Computed values

When a Zn atom (neighbours O at 1.92, 1.99, 2.02 and 2.09 Å; nearest metal Ga at 2.84 Å) in InGaZnO4 in a low-density amorphous state at 5.53 g/cm³ (quenched structure 3, no defects) is calculated with HSE06 ΔSCF on r²SCAN geometries (remark: not checked against measurements; a learned potential made the glass), the core-level Zn 2p binding-energy shift (relative to its element's mean in the defect-free film) is 0.04 eV.